{"formula": "ferroelectric LiNbO3", "case": "antimony replacing lithium", "xc": "HSE06", "remark": "this charge state isn't settled", "distance from the Sb atom to its nearest neighbour, O (charge +4) [Å]": 1.96, "displacement of the Sb atom from the lattice site (charge +4) [Å]": 0.12, "distance from the Sb atom to its nearest neighbour, O (charge +2) [Å]": 2.19, "displacement of the Sb atom from the lattice site (charge +2) [Å]": 0.11}
{"formula": "rutile (TiO2)", "case": "antimony replacing titanium", "xc": "HSE06", "distance from the Sb atom to its nearest neighbour, O (charge +1) [Å]": 1.97, "displacement of the Sb atom from the lattice site (charge +1) [Å]": 0.00, "distance from the Sb atom to its nearest neighbour, O (charge 0) [Å]": 1.95, "displacement of the Sb atom from the lattice site (charge 0) [Å]": 0.03}
{"formula": "Hf1 O4 Zr1", "sg": "P-1", "case": "antimony replacing hafnium, ordered phase of the alloy", "xc": "HSE06", "distance from the Sb atom to its nearest neighbour, O (charge +1) [Å]": 1.95, "displacement of the Sb atom from the lattice site (charge +1) [Å]": 0.18, "distance from the Sb atom to its nearest neighbour, O (charge -1) [Å]": 2.02, "displacement of the Sb atom from the lattice site (charge -1) [Å]": 0.18}
{"formula": "ordered inverse spinel Zn2SnO4", "sg": "P4122", "case": "antimony replacing tin", "xc": "HSE06", "distance from the Sb atom to its nearest neighbour, O (charge +1) [Å]": 1.96, "displacement of the Sb atom from the lattice site (charge +1) [Å]": 0.02}
{"formula": "Hf1 O4 Si1", "sg": "I41/amd", "case": "antimony replacing silicon", "xc": "DD-RSH-CAM", "remark": "this charge state isn't settled", "distance from the Sb atom to its nearest neighbour, O (charge +1) [Å]": 1.81, "displacement of the Sb atom from the lattice site (charge +1) [Å]": 0.00, "distance from the Sb atom to its nearest neighbour, O (charge 0) [Å]": 1.89, "displacement of the Sb atom from the lattice site (charge 0) [Å]": 0.33, "distance from the Sb atom to its nearest neighbour, O (charge -1) [Å]": 1.95, "displacement of the Sb atom from the lattice site (charge -1) [Å]": 0.49}
{"formula": "cubic SrTiO3", "sg": "Pm-3m", "case": "Sb on Sr's site", "xc": "DD-RSH-CAM", "remark": "this charge state isn't settled", "distance from the Sb atom to its nearest neighbour, O (charge +3) [Å]": 2.02, "displacement of the Sb atom from the lattice site (charge +3) [Å]": 0.69, "distance from the Sb atom to its nearest neighbour, O (charge +1) [Å]": 2.09, "displacement of the Sb atom from the lattice site (charge +1) [Å]": 0.72}